Computed values

dangling bond on a Ga atom back-bonded to two As and one O, near the interface between Al2O3 and In0.5Ga0.5As(001) terminated by cations, 0.5 Å into the In0.5Ga0.5As from interface 2, the lower cation-terminated (001) face of In0.5Ga0.5As against Al2O3, total charge +1, reaction: Ga-H + H in a bond of the channel → bare Ga + H2
functional: HSE06
remark: one path at one site in one model; the bonds that change differ from those named; not checked against measurements
EIS relative to isolated DB⁰ + H2(g) + h⁺ at the In0.5Ga0.5As VBM: -0.96 eV
relative TS energy (reference: neutral dangling bond alone + H2 gas + hole at Ev of In0.5Ga0.5As): -0.11 eV
final-state energy relative to the isolated neutral dangling bond, gas-phase H2 and a hole at the In0.5Ga0.5As VBM: -1.09 eV